Compound; Case; Functional; Result
isolated neutral Tc–Ir atom pair; most stable electronic state found; scalar-relativistic r2SCAN; "energy of the next electron configuration found above the lowest at 0.35 Å separation 0.65 eV; energy of the next electron configuration found above the lowest at 0.4 Å separation 0.41 eV; energy of the next electron configuration found above the lowest at 0.45 Å separation 0.10 eV; energy of the next electron configuration found above the lowest at 0.5 Å separation 0.60 eV; energy of the next electron configuration found above the lowest at 0.6 Å separation 0.07 eV; energy of the next electron configuration found above the lowest at 0.7 Å separation 0.31 eV"
isolated neutral Xe–Tl atom pair; most stable electronic state found; scalar-relativistic r2SCAN; "energy of the next electron configuration found above the lowest at 0.4 Å separation 0.52 eV; energy of the next electron configuration found above the lowest at 0.45 Å separation 0.19 eV; energy of the next electron configuration found above the lowest at 0.6 Å separation 0.44 eV; energy of the next electron configuration found above the lowest at 0.7 Å separation 0.27 eV; energy of the next electron configuration found above the lowest at 0.8 Å separation 0.03 eV; energy of the next electron configuration found above the lowest at 0.9 Å separation 0.20 eV"
isolated neutral Mn–La atom pair; most stable electronic state found; scalar-relativistic r2SCAN; "energy of the next electron configuration found above the lowest at 1.5 Å separation 0.33 eV; energy of the next electron configuration found above the lowest at 1.6 Å separation 0.17 eV; energy of the next electron configuration found above the lowest at 2 Å separation 0.14 eV"
isolated neutral Be–Au atom pair; most stable electronic state found; scalar-relativistic r2SCAN; "energy of the next electron configuration found above the lowest at 0.15 Å separation 0.55 eV; energy of the next electron configuration found above the lowest at 0.2 Å separation 0.41 eV; energy of the next electron configuration found above the lowest at 0.25 Å separation 0.31 eV; energy of the next electron configuration found above the lowest at 0.3 Å separation 0.03 eV; energy of the next electron configuration found above the lowest at 0.35 Å separation 0.51 eV; energy of the next electron configuration found above the lowest at 0.4 Å separation 0.84 eV"
an isolated pair of neutral Na and Au atoms; lowest electronic state found; scalar-relativistic r2SCAN; "energy of the next electron configuration found above the lowest at 1 Å separation 0.21 eV; energy of the next electron configuration found above the lowest at 1.1 Å separation 0.16 eV; energy of the next electron configuration found above the lowest at 1.2 Å separation 0.45 eV; energy of the next electron configuration found above the lowest at 1.3 Å separation 0.68 eV"
an isolated pair of neutral P and Br atoms; lowest electronic state found; scalar-relativistic r2SCAN; "energy of the next electron configuration found above the lowest at 0.25 Å separation 0.52 eV; energy of the next electron configuration found above the lowest at 0.3 Å separation 0.10 eV; energy of the next electron configuration found above the lowest at 0.6 Å separation 0.04 eV; energy of the next electron configuration found above the lowest at 0.7 Å separation 0.08 eV; energy of the next electron configuration found above the lowest at 0.8 Å separation 0.60 eV"
an isolated pair of neutral B and Y atoms; lowest electronic state found; scalar-relativistic r2SCAN; "energy of the next electron configuration found above the lowest at 0.125 Å separation 0.48 eV; energy of the next electron configuration found above the lowest at 0.15 Å separation 0.39 eV; energy of the next electron configuration found above the lowest at 0.2 Å separation 0.17 eV; energy of the next electron configuration found above the lowest at 0.25 Å separation 0.38 eV; energy of the next electron configuration found above the lowest at 0.35 Å separation 0.31 eV; energy of the next electron configuration found above the lowest at 0.4 Å separation 0.33 eV"
isolated neutral Si–La atom pair; most stable electronic state found; scalar-relativistic r2SCAN; "energy of the next electron configuration found above the lowest at 1.5 Å separation 0.25 eV; energy of the next electron configuration found above the lowest at 1.6 Å separation 0.45 eV; energy of the next electron configuration found above the lowest at 1.8 Å separation 0.86 eV; energy of the next electron configuration found above the lowest at 2.2 Å separation 0.78 eV"
isolated neutral B–Si atom pair; most stable electronic state found; scalar-relativistic r2SCAN; "energy of the next electron configuration found above the lowest at 1.4 Å separation 0.40 eV; energy of the next electron configuration found above the lowest at 1.5 Å separation 0.05 eV; energy of the next electron configuration found above the lowest at 1.6 Å separation 0.50 eV"
isolated neutral Tc–Pd atom pair; most stable electronic state found; scalar-relativistic r2SCAN; "energy of the next electron configuration found above the lowest at 0.7 Å separation 0.32 eV; energy of the next electron configuration found above the lowest at 0.8 Å separation 0.14 eV; energy of the next electron configuration found above the lowest at 0.9 Å separation 0.54 eV; energy of the next electron configuration found above the lowest at 1 Å separation 0.04 eV; energy of the next electron configuration found above the lowest at 1.1 Å separation 0.01 eV; energy of the next electron configuration found above the lowest at 1.2 Å separation 0.25 eV"
isolated neutral Mg–Nb atom pair; most stable electronic state found; scalar-relativistic r2SCAN; energy of the next electron configuration found above the lowest at 2.6 Å separation 0.04 eV
isolated neutral O–Pd atom pair; most stable electronic state found; scalar-relativistic r2SCAN; "energy of the next electron configuration found above the lowest at 0.25 Å separation 0.51 eV; energy of the next electron configuration found above the lowest at 0.3 Å separation 0.24 eV; energy of the next electron configuration found above the lowest at 0.35 Å separation 0.59 eV; energy of the next electron configuration found above the lowest at 0.4 Å separation 0.61 eV; energy of the next electron configuration found above the lowest at 0.45 Å separation 0.24 eV; energy of the next electron configuration found above the lowest at 0.8 Å separation 0.93 eV"
isolated neutral H–Rh atom pair; most stable electronic state found; scalar-relativistic r2SCAN; "energy of the next electron configuration found above the lowest at 0.25 Å separation 0.16 eV; energy of the next electron configuration found above the lowest at 0.3 Å separation 0.09 eV; energy of the next electron configuration found above the lowest at 0.35 Å separation 0.35 eV; energy of the next electron configuration found above the lowest at 0.4 Å separation 0.56 eV; energy of the next electron configuration found above the lowest at 0.45 Å separation 0.71 eV; energy of the next electron configuration found above the lowest at 0.5 Å separation 0.81 eV"
isolated neutral H–Hg atom pair; most stable electronic state found; scalar-relativistic r2SCAN; "energy of the next electron configuration found above the lowest at 0.7 Å separation 0.71 eV; energy of the next electron configuration found above the lowest at 0.8 Å separation 0.93 eV"
an isolated pair of neutral P and Pb atoms; lowest electronic state found; scalar-relativistic r2SCAN; "energy of the next electron configuration found above the lowest at 0.3 Å separation 0.25 eV; energy of the next electron configuration found above the lowest at 0.35 Å separation 0.70 eV; energy of the next electron configuration found above the lowest at 0.4 Å separation 0.84 eV; energy of the next electron configuration found above the lowest at 0.45 Å separation 0.04 eV; energy of the next electron configuration found above the lowest at 0.5 Å separation 0.01 eV; energy of the next electron configuration found above the lowest at 0.6 Å separation 0.70 eV"
isolated neutral V–Cr atom pair; most stable electronic state found; scalar-relativistic r2SCAN; "energy of the next electron configuration found above the lowest at 0.2 Å separation 0.17 eV; energy of the next electron configuration found above the lowest at 0.25 Å separation 0.20 eV; energy of the next electron configuration found above the lowest at 0.3 Å separation 0.76 eV; energy of the next electron configuration found above the lowest at 0.35 Å separation 0.02 eV; energy of the next electron configuration found above the lowest at 0.4 Å separation 0.76 eV; energy of the next electron configuration found above the lowest at 0.5 Å separation 0.72 eV"
isolated neutral Fe–Sn atom pair; most stable electronic state found; scalar-relativistic r2SCAN; "energy of the next electron configuration found above the lowest at 0.35 Å separation 0.91 eV; energy of the next electron configuration found above the lowest at 0.5 Å separation 0.08 eV; energy of the next electron configuration found above the lowest at 0.6 Å separation 0.46 eV; energy of the next electron configuration found above the lowest at 0.7 Å separation 0.21 eV; energy of the next electron configuration found above the lowest at 0.8 Å separation 0.12 eV; energy of the next electron configuration found above the lowest at 0.9 Å separation 0.82 eV"
isolated neutral Tc–Sb atom pair; most stable electronic state found; scalar-relativistic r2SCAN; "energy of the next electron configuration found above the lowest at 0.6 Å separation 0.24 eV; energy of the next electron configuration found above the lowest at 0.9 Å separation 0.29 eV; energy of the next electron configuration found above the lowest at 1 Å separation 0.53 eV; energy of the next electron configuration found above the lowest at 1.1 Å separation 0.46 eV; energy of the next electron configuration found above the lowest at 1.2 Å separation 0.01 eV; energy of the next electron configuration found above the lowest at 1.3 Å separation 0.45 eV"
an isolated pair of neutral Na and Zr atoms; lowest electronic state found; scalar-relativistic r2SCAN; "energy of the next electron configuration found above the lowest at 2 Å separation 0.66 eV; energy of the next electron configuration found above the lowest at 2.2 Å separation 0.41 eV; energy of the next electron configuration found above the lowest at 2.4 Å separation 0.23 eV; energy of the next electron configuration found above the lowest at 2.6 Å separation 0.11 eV; energy of the next electron configuration found above the lowest at 2.8 Å separation 0.04 eV"
isolated neutral Fe–Ru atom pair; most stable electronic state found; scalar-relativistic r2SCAN; "energy of the next electron configuration found above the lowest at 0.25 Å separation 0.47 eV; energy of the next electron configuration found above the lowest at 0.35 Å separation 0.43 eV; energy of the next electron configuration found above the lowest at 0.4 Å separation 0.36 eV; energy of the next electron configuration found above the lowest at 0.45 Å separation 0.05 eV; energy of the next electron configuration found above the lowest at 0.5 Å separation 0.05 eV; energy of the next electron configuration found above the lowest at 0.6 Å separation 0.01 eV"
an isolated pair of neutral Na and Rb atoms; lowest electronic state found; scalar-relativistic r2SCAN; "energy of the next electron configuration found above the lowest at 0.5 Å separation 0.77 eV; energy of the next electron configuration found above the lowest at 0.6 Å separation 0.67 eV; energy of the next electron configuration found above the lowest at 0.7 Å separation 0.58 eV; energy of the next electron configuration found above the lowest at 0.8 Å separation 0.01 eV; energy of the next electron configuration found above the lowest at 0.9 Å separation 0.42 eV; energy of the next electron configuration found above the lowest at 1 Å separation 0.67 eV"
an isolated pair of neutral Zn and Sr atoms; lowest electronic state found; scalar-relativistic r2SCAN; "energy of the next electron configuration found above the lowest at 0.25 Å separation 0.25 eV; energy of the next electron configuration found above the lowest at 0.5 Å separation 0.48 eV; energy of the next electron configuration found above the lowest at 0.6 Å separation 0.15 eV; energy of the next electron configuration found above the lowest at 0.7 Å separation 0.60 eV; energy of the next electron configuration found above the lowest at 0.8 Å separation 0.99 eV; energy of the next electron configuration found above the lowest at 1.4 Å separation 0.92 eV"
isolated neutral P–Re atom pair; most stable electronic state found; scalar-relativistic r2SCAN; "energy of the next electron configuration found above the lowest at 0.9 Å separation 0.53 eV; energy of the next electron configuration found above the lowest at 1.2 Å separation 0.36 eV; energy of the next electron configuration found above the lowest at 1.3 Å separation 0.43 eV; energy of the next electron configuration found above the lowest at 1.4 Å separation 0.38 eV; energy of the next electron configuration found above the lowest at 1.5 Å separation 0.64 eV; energy of the next electron configuration found above the lowest at 1.6 Å separation 0.74 eV"
isolated neutral He–Cd atom pair; most stable electronic state found; scalar-relativistic r2SCAN; "energy of the next electron configuration found above the lowest at 0.3 Å separation 0.11 eV; energy of the next electron configuration found above the lowest at 0.35 Å separation 0.04 eV; energy of the next electron configuration found above the lowest at 0.4 Å separation 0.07 eV; energy of the next electron configuration found above the lowest at 0.45 Å separation 0.06 eV; energy of the next electron configuration found above the lowest at 0.5 Å separation 0.04 eV; energy of the next electron configuration found above the lowest at 0.6 Å separation 0.06 eV"